Simulation summary

| Compound | Symmetry | Theory | Result |
|---|---|---|---|
| Tl3U3ZrS8 | R-3m | r²SCAN+rVV10 | mean Bader charge (Tl) 0.63 e; mean Bader charge (U) 1.92 e; mean Bader charge (Zr) 2.08 e; mean Bader charge (S) -1.22 e |
| Zr4MnCu3 | P4/mmm | r²SCAN | unscreened plasma energy of free electrons 4.06 eV; least unscreened plasma energy over polarisations 3.15 eV; lowest plasmon 14.09 eV; plasmonic quality −ε1/ε2 at 633 nm 0.15; sunlight absorbed by an opaque piece 42 %; daylight through a 10 nm film 34 % |
| LaTiIr | P4/nmm | r²SCAN | states at Fermi level with spin-orbit coupling 1.20 per eV per atom; cohesive energy with spin-orbit coupling 5.69 eV/atom |
| cubic GeSe | - | r²SCAN | elastic constant (C11) 174 GPa; elastic constant (C12) 6.7 GPa; elastic constant (C44) 34.6 GPa |
| Fe5O3F7 | C2 | r²SCAN+U shifted to the HSE06 gap | calculated onset above band gap 0.47 eV; onset of direct absorption at 10 per μm 2.92 eV; direct absorption at 589 nm 4.0 per μm; efficiency of an ideal solar cell 0.5 μm thick by direct absorption 13.4 % |
| AgPbBiF6 | P-31c | r²SCAN shifted to the HSE06 gap with spin–orbit coupling | refractive index at 589 nm (across c) 1.78; refractive index at 589 nm (along c) 1.74 |
| Ba2NiF6 | P-3m1 | HSE | calculated band gap 6.60 eV |
| Sr2Ni2Ir | Immm | r²SCAN | resistivity times mean free path along worst axis 145 ×10⁻¹⁶ Ω m²; spin polarisation of current -5 % |